Q: What does HSE06 ΔSCF on r²SCAN+rVV10 geometries give for a surface Zr atom (bonded to 6 O, and to C of the adsorbate; 0.8 Å below the adsorbate-free surface's top heavy atom) beside intact adsorbed AlEt3 on clean monoclinic ZrO2(-111) surface (coverage 0.75 per nm²) (remark: its lab check passed, but had no case like this; its calibration, in a metal, may not carry over; less sure for a transition metal in a compound)?
A: The core-level Zr 3d5/2 binding energy (from the vacuum level of the adsorbate-free surface, calibrated to one measured line) is 186.77 eV.

Q: What does HSE06-D3(BJ)//r²SCAN+rVV10 with a ωB97M-V cluster correction give for the etch step (*O)SiF3 + HF(g) + MeOH(g) → *OH + CH3OH(g) + SiF4(g) (HF breaking the last Si-O back bond, with MeOH as the proton's relay; once the site has reacted with 2 HF) on α-cristobalite SiO2 cut along the (101) plane and hydroxylated to 4.9 Q³ Si–OH groups per nm² (1.63 nm² cell) (remark: r2SCAN+rVV10 missed its lab check on barriers; the saddle may be that of another motion)?
A: The activation barrier (from the adsorbed state) is 0.55 eV, the transition-state energy (relative to the separated reactants) is -0.64 eV, the reverse barrier (from the adsorbed products) is 0.48 eV and the overall barrier (largest rise from any state to a later one, desorption included) is 1.18 eV.

Q: What does RPBE-D3//r²SCAN+rVV10 give for hexafluorobutadiene adsorbed on bare bixbyite Y2O3(111) (coverage 0.52 per nm², reacted: split into 2 × F (on Y) and C4F4 (on O and Y), 2 C-F bonds opened) (remark: not checked against measurements; other products may be lower)?
A: The reactive adsorption energy from the gas (negative if exothermic) is -5.64 eV.

Task: estimate the GGA-PBEsol result for ZrO2 in the tetragonal P42/nmc structure with Y replacing 3.12% of the cations and Cl replacing 1.56% of the anions (stress-free, one quasi-random Zr31YO63Cl cell) (remark: not checked against measurements; the tetragonal cell is distorted, and is tetragonal only on average; the cell is held, and may deform if free).
Answer: mean optical permittivity 5.52